{"compound": "ZrBrCl", "system": "neutral Br on the Cl site (Br(Cl)) in a sheet, 36 atoms per supercell", "method": "HISS", "calculated widest gap near the Fermi level [eV]": 1.206, "calculated gap between filled and empty levels [eV]": 1.206}
{"compound": "K2AsHF6", "space_group": "P1, no. 1", "method": "DSH", "calculated widest gap near the Fermi level [eV]": 10.15, "calculated gap between filled and empty levels [eV]": 10.15}
{"compound": "Ga2Al6N5P3", "space_group": "Cm", "system": "Ge substituting for P (site 1 of 3), 1 in 9", "method": "LDA", "density of states within about 0.4 eV of the Fermi level [states/eV per atom]": 0.113}
{"compound": "Mg5In2Sn2", "space_group": "C2/m, no. 12", "method": "PBEsol", "density of states within about 0.2 eV of the Fermi level [states/eV per atom]": 0.403, "shear modulus (Hill average) [GPa]": 19.56, "Young's modulus (Hill average) [GPa]": 51.05, "Poisson's ratio (Hill average)": 0.305, "longitudinal speed of sound in a polycrystal [km/s]": 3.917, "transverse speed of sound in a polycrystal [km/s]": 2.074}
{"compound": "Sc3Ir2Sn", "space_group": "P4/mmm, no. 123", "method": "PET-OMat-S (machine-learned potential)", "volume [Å³/atom]": 19.1}
{"compound": "Fe3Pt2Ni", "space_group": "P4/mmm", "method": "PET-OMat-S (machine-learned potential)", "volume [Å³/atom]": 13.1}
{"compound": "Ti3VN4", "space_group": "Pm-3m", "method": "r2SCAN", "remark": "doubtful: the cells may be in different spin or electronic states, so their differences needn't come from the stated change", "density of states within about 0.4 eV of the Fermi level [states/eV per atom]": 0.488, "shear modulus (Hill average) [GPa]": 184.2, "Young's modulus (Hill average) [GPa]": 454.2, "energy of mixing from TiN and VN in the Fm-3m structure [meV/atom]": -22.25}
{"compound": "In2SeS", "space_group": "Pmn2_1, no. 31", "system": "(110) surface, 7.6 Å thick layer", "method": "optB86b-vdW", "ionization energy [eV]": 5.73}